Simulation summary

ScTl2B in R-3m, no spin by r²SCAN => density 9.45 g/cm³, cohesive energy 3.94 eV/atom, states at Fermi level 0.517 per eV per atom
Ta$_7$V$_{12}$WS$_{38}$ in P3, no. 143 by r²SCAN => density 4.82 g/cm³, energy above competing phases 44 meV/atom, cohesive energy 5.11 eV/atom, states at Fermi level 0.21 per eV per atom
Al$_2$SbTe in P$\bar{3}$m1, no. 164, neutral missing tellurium atom by r2SCAN+rVV10 => change of the net moment by a vacancy 0.74 μB
Lu$_2$IrO$_6$ in P4$_2$/mnm, no. 136 by r²SCAN => volume 12.8 Å³/atom
Ba$_2$GaZrO$_5$F in P4mm, no. 99 by HSE => net magnetic moment 0.00 μB/atom
Ca5As3 in P63/mcm by r2SCAN+rVV10 => volume 26.0 Å³/atom
La$_7$PdTa$_7$MoO$_{32}$ in P1, no. 1 by r²SCAN => net magnetic moment 0.00 μB/atom
calcium pyrophosphate (Ca$_2$P$_2$O$_7$) in C2/c, no. 15 by r2SCAN+rVV10 => density 3.01 g/cm³, energy above competing phases 25 meV/atom, cohesive energy 5.89 eV/atom; vs experiment: Ca2P2O7 (phase not stated): density = 3.09 g/cm³ (288 to 298 K)
Sr53Sn27 in F-43m by r²SCAN => density 3.76 g/cm³, energy above competing phases 43 meV/atom, cohesive energy 3.00 eV/atom, states at Fermi level 0.22 per eV per atom
Sc$_2$Co$_3$Si in P6$_3$/mmc, no. 194, (20$\bar{2}$3) surface plane by r²SCAN => surface energy 2.06 J/m2
Pt$_3$AgSn$_6$ in P$\bar{3}$m1, no. 164, (10$\bar{1}$4) surface plane by r²SCAN => surface energy 0.45 J/m2
Ba$_3$GaTe$_4$Cl in I4/mcm, no. 140 by HSE => calculated band gap 2.15 eV
Rh2TiAl in I4/mmm by r²SCAN => density 8.31 g/cm³, energy above competing phases -62 meV/atom, cohesive energy 5.87 eV/atom, states at Fermi level 0.31 per eV per atom
Sc$_3$Ag$_2$Zn$_2$ in I4mm, no. 107, (0 0 1) surface plane by r²SCAN => surface energy 1.39 J/m2
Ac2Be2O5 in C2/c by r²SCAN => volume 12.3 Å³/atom
BaAc$_2$Al$_2$TiO$_9$ in P6$_3$/mmc, no. 194 by r²SCAN => calculated band gap 3.07 eV